Relaxed structures from a DFT study of ZrCl4 adsorbed on GaN(10-10), with one OH on each top Ga and one H on each top N

They can include metastable forms and reference structures, such as a clean host or a free molecule. Learned potentials proposed many of the starting structures, and made any amorphous part.

A slab (Cl4Ga48H24N48O12Zr), relaxed in r2SCAN+rVV10 with the first 66 atoms held:
137
Lattice="10.8451 0 0 -4.9375 9.0948 0 0 0 35" pbc="T T F"
H 3.904 1.335 5
H 6.695 2.85 5.001
H -1.358 4.366 5.001
H 1.434 5.881 5.001
H 4.227 7.397 5
H -3.826 8.913 5
O 1.875 0.175 5.474
O 4.667 1.692 5.474
O 7.458 3.207 5.474
O -0.595 4.723 5.474
O 2.197 6.238 5.474
O 4.99 7.754 5.474
H 8.355 1.286 6.27
H 0.302 2.801 6.27
H 3.094 4.317 6.27
H 5.886 5.833 6.27
H -2.167 7.349 6.27
H 0.626 8.865 6.27
Ga 1.416 0.73 7.147
Ga 4.208 2.245 7.147
Ga 7 3.761 7.147
Ga -1.053 5.277 7.147
Ga 1.739 6.793 7.147
Ga 4.531 8.308 7.147
N 8.535 0.926 7.213
N 0.482 2.442 7.213
N 3.275 3.957 7.213
N 6.067 5.473 7.213
N -1.986 6.989 7.213
N 0.806 8.505 7.213
Ga 6.812 0.773 8.089
N 3.098 0.956 8.089
Ga -1.241 2.288 8.089
N 5.89 2.471 8.09
Ga 1.551 3.804 8.089
N -2.163 3.987 8.09
Ga 4.343 5.32 8.089
N 0.629 5.503 8.089
Ga -3.71 6.836 8.089
N 3.421 7.019 8.089
Ga -0.918 8.352 8.089
N -4.632 8.535 8.089
Ga 0.002 0.001 9.917
N 7.124 0.199 9.915
Ga 2.794 1.516 9.917
N -0.929 1.715 9.915
Ga 5.586 3.032 9.918
N 1.863 3.231 9.915
Ga -2.467 4.548 9.918
N 4.656 4.747 9.915
Ga 0.325 6.064 9.917
N -3.397 6.262 9.915
Ga 3.117 7.58 9.917
N -0.605 7.778 9.915
Ga 5.424 0.001 10.837
N 1.702 0.199 10.839
Ga 8.216 1.518 10.838
N 4.494 1.715 10.839
Ga 0.163 3.033 10.837
N 7.285 3.231 10.84
Ga 2.955 4.549 10.837
N -0.767 4.746 10.839
Ga 5.747 6.064 10.838
N 2.025 6.262 10.839
Ga -2.306 7.58 10.837
N 4.817 7.778 10.839
Ga 1.396 0.761 12.675
N 8.522 0.959 12.675
Ga 4.189 2.275 12.67
N 0.465 2.472 12.675
Ga 6.983 3.788 12.672
N 3.261 3.987 12.662
Ga -1.069 5.304 12.671
N 6.055 5.504 12.666
Ga 1.721 6.823 12.67
N -2.003 7.017 12.665
Ga 4.513 8.34 12.675
N 0.791 8.534 12.662
Ga 6.817 0.756 13.587
N 3.098 0.958 13.595
Ga -1.231 2.272 13.609
N 5.889 2.47 13.589
Ga 1.564 3.792 13.587
N -2.161 3.986 13.591
Ga 4.35 5.308 13.574
N 0.632 5.504 13.589
Ga -3.702 6.825 13.58
N 3.421 7.02 13.594
Ga -0.91 8.34 13.574
N -4.633 8.538 13.605
Ga -0.008 0.02 15.439
N 7.111 0.186 15.41
Ga 2.791 1.537 15.425
Ga 5.578 3.046 15.414
N 1.882 3.235 15.41
Ga -2.468 4.551 15.418
N 4.663 4.748 15.394
Ga 0.319 6.079 15.415
N -3.393 6.256 15.415
Ga 3.103 7.593 15.424
N -0.611 7.773 15.394
N -0.928 1.715 15.457
N 1.725 0.176 16.294
N 4.518 1.684 16.296
N 7.298 3.199 16.272
N -0.746 4.72 16.273
Ga 5.752 6.051 16.301
N 2.039 6.226 16.296
Ga -2.297 7.57 16.302
N 4.825 7.746 16.293
Ga 8.205 1.482 16.372
Ga 0.199 3.024 16.371
Ga 2.983 4.523 16.356
Ga 0.494 9.059 16.356
H 4.345 2.037 17.243
H 7.173 3.514 17.239
H -0.942 4.997 17.24
H 1.837 6.565 17.241
H 1.544 0.47 17.262
H 4.677 8.057 17.261
O 8.213 0.699 18.006
O 0.85 2.589 18.005
O 3.658 4.081 17.994
O 6.13 5.441 18.016
O -1.996 6.92 18.018
O 0.498 8.246 17.991
H 5.335 4.977 18.36
H -1.174 7.33 18.366
H 2.985 3.794 18.624
H 1.101 8.655 18.623
H 8.517 1.253 18.734
H 0.223 2.645 18.734
Cl -2.157 3.978 19.197
Cl 6.336 8.301 19.29
Zr 7.495 6.168 19.652
Cl 5.926 5.215 21.139
Cl -1.701 6.966 21.144

A slab (Cl4Ga48H24N48O12Zr), relaxed in r2SCAN+rVV10 with the first 66 atoms held:
137
Lattice="10.8451 0 0 -4.9375 9.0948 0 0 0 35" pbc="T T F"
H 3.904 1.335 5
H 6.695 2.85 5.001
H -1.358 4.366 5.001
H 1.434 5.881 5.001
H 4.227 7.397 5
H -3.826 8.913 5
O 1.875 0.175 5.474
O 4.667 1.692 5.474
O 7.458 3.207 5.474
O -0.595 4.723 5.474
O 2.197 6.238 5.474
O 4.99 7.754 5.474
H 8.355 1.286 6.27
H 0.302 2.801 6.27
H 3.094 4.317 6.27
H 5.886 5.833 6.27
H -2.167 7.349 6.27
H 0.626 8.865 6.27
Ga 1.416 0.73 7.147
Ga 4.208 2.245 7.147
Ga 7 3.761 7.147
Ga -1.053 5.277 7.147
Ga 1.739 6.793 7.147
Ga 4.531 8.308 7.147
N 8.535 0.926 7.213
N 0.482 2.442 7.213
N 3.275 3.957 7.213
N 6.067 5.473 7.213
N -1.986 6.989 7.213
N 0.806 8.505 7.213
Ga 6.812 0.773 8.089
N 3.098 0.956 8.089
Ga -1.241 2.288 8.089
N 5.89 2.471 8.09
Ga 1.551 3.804 8.089
N -2.163 3.987 8.09
Ga 4.343 5.32 8.089
N 0.629 5.503 8.089
Ga -3.71 6.836 8.089
N 3.421 7.019 8.089
Ga -0.918 8.352 8.089
N -4.632 8.535 8.089
Ga 0.002 0.001 9.917
N 7.124 0.199 9.915
Ga 2.794 1.516 9.917
N -0.929 1.715 9.915
Ga 5.586 3.032 9.918
N 1.863 3.231 9.915
Ga -2.467 4.548 9.918
N 4.656 4.747 9.915
Ga 0.325 6.064 9.917
N -3.397 6.262 9.915
Ga 3.117 7.58 9.917
N -0.605 7.778 9.915
Ga 5.424 0.001 10.837
N 1.702 0.199 10.839
Ga 8.216 1.518 10.838
N 4.494 1.715 10.839
Ga 0.163 3.033 10.837
N 7.285 3.231 10.84
Ga 2.955 4.549 10.837
N -0.767 4.746 10.839
Ga 5.747 6.064 10.838
N 2.025 6.262 10.839
Ga -2.306 7.58 10.837
N 4.817 7.778 10.839
Ga 1.4 0.759 12.672
N 8.526 0.959 12.662
Ga 4.19 2.274 12.672
N 0.468 2.471 12.665
Ga 6.983 3.792 12.674
N 3.257 3.985 12.662
Ga -1.071 5.306 12.675
N 6.052 5.503 12.666
Ga 1.721 6.821 12.672
N -2.002 7.02 12.677
Ga 4.513 8.338 12.67
N 0.787 8.532 12.671
Ga 6.824 0.763 13.57
N 3.102 0.95 13.594
Ga -1.231 2.278 13.585
N 5.892 2.474 13.592
Ga 1.557 3.793 13.584
N -2.163 3.991 13.604
Ga 4.347 5.303 13.582
N 0.626 5.509 13.601
Ga 7.136 6.818 13.587
N 3.422 7.018 13.59
Ga -0.908 8.334 13.598
N -4.632 8.534 13.593
Ga 10.832 0.018 15.415
N 7.137 0.198 15.383
Ga 2.792 1.546 15.418
N -0.927 1.715 15.411
Ga 5.576 3.055 15.421
N 1.863 3.229 15.398
Ga -2.466 4.563 15.436
N 4.651 4.743 15.397
Ga 0.335 6.062 15.44
N 7.441 6.257 15.425
Ga 3.113 7.588 15.419
N -0.601 7.766 15.461
Ga 5.451 0.009 16.316
N 1.712 0.186 16.279
Ga 8.233 1.497 16.326
N 4.517 1.688 16.275
N 7.305 3.202 16.302
N -0.74 4.707 16.303
N 2.058 6.227 16.296
Ga -2.323 7.583 16.321
N 4.84 7.748 16.292
Ga 0.194 2.992 16.362
Ga 2.973 4.503 16.364
Ga 5.738 6.023 16.363
H 1.536 0.53 17.23
H 4.308 1.951 17.248
H 7.087 3.536 17.248
H 4.633 8.095 17.235
H -0.871 5 17.276
H 1.869 6.503 17.267
O 8.383 0.687 17.962
O 0.407 2.286 18.016
O 3.133 3.734 17.991
O 5.794 5.227 17.995
O 1.083 8.606 18.002
H 1.977 9.016 18.177
Cl -2.25 6.874 18.416
H 1.039 2.813 18.526
H 3.796 4.181 18.532
H 8.86 1.162 18.651
H 6.302 5.696 18.664
O 3.834 0.612 18.993
H 3.067 0.988 19.438
Cl 0.764 5.951 19.491
Zr -0.033 8.269 19.871
Cl 6.683 0.238 21
Cl -1.534 7.91 21.673
